First-principles data

Compound & Space group & System & Theory & Remark & Result \\
\hline
Mo4SOSe3Te3 & Pm & - & rev-vdW-DF2 & - & density of states within about 0.4 eV of the Fermi energy 0.327 states/eV per atom; mixing energy relative to Mo4S2Se3Te3 and Mo4O2Se3Te3 in the Pm structure 4.355 meV per atom \\
VZr3N4 & P4/mmm & Pb_V center, 1 out of 4 & GGA-PBE & - & density of states within about 0.4 eV of the Fermi energy 0.327 states/eV per atom; spin polarization near the Fermi level 10.37 %; max. atomic spin moment m_s 1.828 Bohr magnetons \\
Se & Pbam & I_Se center, 6.25% I doping & GGA-PBEsol & - & density of states within about 0.4 eV of the Fermi energy 0.485 states/eV per atom \\
Ta2HfC3 & Immm & B_C center (site 1 of 2), -1.5% biaxial strain in the (001) plane (cubic {110}), 1 in 15 substituted & GGA-PBEsol & - & density of states within about 0.4 eV of the Fermi energy 0.264 states/eV per atom \\
AlNi & R-3m & Fe_Ni center, +1.6% biaxial strain in the (0001) plane (cubic {111}), 1 in 16 substituted & r²SCAN & - & density of states within about 0.4 eV of the Fermi energy 0.465 states/eV per atom; spin polarization near the Fermi level -5.59 %; total spin magnetic moment of the cell 2.185 Bohr magnetons; max. atomic spin moment m_s 2.383 Bohr magnetons \\
CoFeSi & P-3m1 & biaxially strained by -1.2% in the ordered crystal's own (0001) plane & GGA-PBEsol & - & density of states within about 0.4 eV of the Fermi energy 0.694 states/eV per atom; spin polarization near the Fermi level -15.60 %; max. atomic spin moment m_s 2.604 Bohr magnetons \\
CSi5 & P-6m2 & P_Si center (site 5 of 5), 1 out of 30 & GFN1-xTB (tight binding) & doubtful: this method may have relaxed the cell to another structure than the given one & density of states within about 0.4 eV of the Fermi energy 0.168 states/eV per atom \\
CoFeLi2P2 & P-4m2 & - & GGA-PBE & - & density of states within about 0.4 eV of the Fermi energy 0.314 states/eV per atom \\
WP & P-6m2 & neutral P vacancy, 36-atom cell & GGA-PBE & - & density of states within about 0.4 eV of the Fermi energy 0.481 states/eV per atom \\
TaScB4 & Pmmm & C_i[0] center, cell size N_atoms = 24 & GGA-PBEsol & - & density of states within about 0.4 eV of the Fermi energy 0.175 states/eV per atom \\
VNb2Ta3C3 & P3m1 & Hf_Nb center (site 1 of 2), 1 out of 8 & r²SCAN & - & density of states within about 0.4 eV of the Fermi energy 0.367 states/eV per atom \\
TiWC2 & P-6m2 & Ti_i[0] center, cell size N_atoms = 32 & GGA-PBE & - & density of states within about 0.4 eV of the Fermi energy 0.375 states/eV per atom \\